O-vacancy defect near the interface of an amorphous HfO₂ film on amorphous InGa₃Zn₂O₈, 0.7 Å into the amorphous InGa3Zn2O8 from interface 1, at a site bonded to 1 Ga + 1 Hf + 1 Zn by HSE06 (remark: one site in one model) -> net spin moment (charge state +1) 1 μB, shortest distance across the vacancy, Ga-Zn (charge state +1) 2.72 Å, largest Hirshfeld spin of one atom, on Ga (charge state +1) 0.32 μB
oxygen vacancy with incorporated hydrogen near the interface of amorphous SiO₂ on amorphous InGaZnO₄, model 2, 3.2 Å into the amorphous InGaZnO4 from interface 1 by HSE06 (remark: one site in one model) -> net spin moment (charge state +1) 0.00 μB, length of the H atom's shortest bond, to Ga (charge state +1) 1.569 Å, intrinsic atomic orbital (IAO) charge of the H atom (charge state +1) -0.27 e
interstitial H near the interface of Al2O3 on As-terminated In0.5Ga0.5As(001), 1.6 Å into the In0.5Ga0.5As from interface 2, the lower As-terminated (001) face of In0.5Ga0.5As against Al2O3, bonded to 1 As at charge +1, bonded to 1 As at charge -1 by HSE06 (remark: one site in one model) -> net spin moment (charge state -1) 0.00 μB, length of the H atom's shortest bond, to As (charge state -1) 1.509 Å, intrinsic atomic orbital (IAO) charge of the H atom (charge state -1) 0.00 e
interstitial S inside the layer in free-standing monolayer 2H-MoS2 by HSE06 (remark: the same atoms are lower as another defect; the spin is unsure; such sites, shapes and spins missed their lab check) -> net spin moment (charge -1) 3 μB